wurtzite AlN with 16.7% Mg and 16.7% Ti on the cation sublattice, stress-free, one quasi-random Al32Mg8Ti8N48 cell, single domain by r2SCAN+rVV10 (remark: this method missed its lab check) -> piezoelectric coefficient d33 11.2 pm/V, piezoelectric coefficient d31 -4.1 pm/V, piezoelectric coefficient d15 -2.2 pm/V, effective d33,f of a film clamped by its substrate, along c 7.33 pm/V
Ca-substituted wurtzite ZnO (33.3% cation-site substitution), stress-free, one quasi-random Zn32Ca16O48 cell, single domain by HSE06 hybrid DFT (remark: the same calculation in r2SCAN+rVV10 missed its lab check) -> piezoelectric coefficient d33 38.7 pm/V, piezoelectric coefficient d31 -15.7 pm/V, piezoelectric coefficient d15 -9.9 pm/V, effective d33,f of a film clamped by its substrate, along c 14.47 pm/V
polar orthorhombic (Pca21) HfO2 with Ta on 12.5% of the cation sites and compensating vacancies on 3.12% of the cation sites, stress-free, one quasi-random Hf27Ta4O64 cell, single domain, axis 1 the long one and 3 along the polarization as counted from fluorite by DFT-LDA (remark: not checked against measurements) -> piezoelectric coefficient d33 -3.1 pm/V, piezoelectric coefficient d31 -1.7 pm/V, piezoelectric coefficient d32 -2.7 pm/V, piezoelectric coefficient d15 -1.2 pm/V, piezoelectric coefficient d24 6.4 pm/V, effective d33,f of a film clamped by its substrate, along c -4.62 pm/V
polar Pca2₁ phase of Hf0.5Zr0.5O2 with 6.25 cat.% La and 6.25 cat.% P, stress-free, one quasi-random Hf14Zr14La2P2O64 cell, single domain, axis 1 the long one and 3 along the polarization as counted from fluorite by DFT (PBEsol) (remark: not checked against measurements; the polar phase is strongly distorted; a more distorted form of the stress-free polar phase is lower; uncertain, as one strain is very soft; functionals disagree widely) -> piezoelectric coefficient d33 -2.2 pm/V